First-principles data

Q: What does optB88-vdW//rev-vdW-DF2 give for the reaction CH3CH2CH2* → CH3CH2CH* + H* on Co(0001) (remark: the same calculation in rev-vdW-DF2 missed its lab check)?
A: The E$_a$ from the adsorbed reactant is 0.49 eV.

Task: estimate the r²SCAN+rVV10//rev-vdW-DF2 result for the reaction Mo(PhEt)2* → Mo(cyclo[C(CHCH3)CHCHCHCHCH])(PhEt)* + H* on Mo(110) precovered with 4.6 NH per nm² (1.75 nm² cell, PhEt: ethylbenzene) (remark: the same calculation in rev-vdW-DF2 missed its lab check on clean surfaces' barriers).
Answer: E$_a$ from the adsorbed reactant 0.14 eV and TS energy shift, covered minus clean surface, gas-referenced 0.93 eV

Task: estimate the optB88-vdW//rev-vdW-DF2 result for N$_2$O(ads) → N$_2$(ads) + O(ads) on the Ir(111) surface (remark: the same calculation in rev-vdW-DF2 missed its lab check).
Answer: E$_a$ from the adsorbed reactant 0.02 eV and transition-state energy referenced to the vapour-phase reactant -0.57 eV

Task: estimate the optB88-vdW//rev-vdW-DF2 result for dissociation of adsorbed HI into H* and I* on Rh(111) at an I precoverage of 6.0 nm⁻² (cell cross-section 1.01 nm^2) (remark: the same calculation in rev-vdW-DF2 missed its lab check on clean surfaces' barriers; the saddle is mainly another motion than the bond's breaking).
Answer: E$_a$ from the adsorbed reactant 0.21 eV and reverse reaction barrier with respect to separately adsorbed products 1.10 eV

Q: What does RPBE//rev-vdW-DF2 give for cleavage of iodine from surface-bound MoOI$_4$, with MoOI$_3$ and I both staying adsorbed, on tetragonal MoSi$_2$(112) terminated by silicon (remark: the surface itself rearranges)?
A: The E$_a$ from the adsorbed reactant is 0.25 eV.

Q: What does rev-vdW-DF2 give for COOH_ad → CO$_2$_ad + H_ad on TiSi$_2$(021) (C49 phase, Si termination, axes b > c > a) (remark: this method missed its lab check)?
A: The E$_a$ from the adsorbed reactant is 0.71 eV.

Task: estimate the RPBE//rev-vdW-DF2 result for the reaction dmpd* → CH3C(CH)CHC(CH2)CH3* + H* on Ru(10-15) (dmpd: 2,4-dimethylpentadienyl).
Answer: E$_a$ from the adsorbed reactant 0.77 eV

Q: What does r²SCAN+rVV10//rev-vdW-DF2 give for H–I bond cleavage in adsorbed HI, leaving H* and I*, on CoAl(110) with mixed Al/Co termination (remark: the same calculation in rev-vdW-DF2 missed its lab check; the saddle is mainly another motion than the bond's breaking; the slab's lower magnetic state isn't used)?
A: The E$_a$ from the adsorbed reactant is 0.03 eV and the transition-state energy referenced to the vapour-phase reactant is -0.74 eV.

Q: What does r²SCAN+rVV10//rev-vdW-DF2 give for the BH(a) → B(a) + H(a) dissociation step on the Ni(111) facet (remark: the same calculation in rev-vdW-DF2 missed its lab check)?
A: The E$_a$ from the adsorbed reactant is 0.74 eV.

Task: estimate the optB88-vdW//rev-vdW-DF2 result for the elementary step CCN* → C2* + N* on the Ni-terminated (100) surface of δ-Ni$_2$Si (axes b < a < c) (remark: the same calculation in rev-vdW-DF2 missed its lab check).
Answer: E$_a$ from the adsorbed reactant 1.85 eV

Q: What does optB88-vdW//rev-vdW-DF2 give for AlCl₃* → AlCl₂* + Cl* on Al-precovered Al/Ni-terminated NiAl(110) (12.8 Al/nm²) (cell cross-section 0.94 nm^2) (remark: the same calculation in rev-vdW-DF2 missed its lab check on clean surfaces' barriers; the barrier may be too high, as the path starts above the reactants' lowest state; the surface itself rearranges)?
A: The E$_a$ from the adsorbed reactant is 0.55 eV, the transition-state energy referenced to the vapour-phase reactant is -1.17 eV and the TS energy shift, covered minus clean surface, gas-referenced is 0.16 eV.

Task: estimate the RPBE//rev-vdW-DF2 result for the reaction Al(dmap)I* → Al(dmap)* + I* on Al-terminated θ-CuAl2(001) (dmap: 1-dimethylamino-2-propoxide).
Answer: E$_a$ from the adsorbed reactant 0.34 eV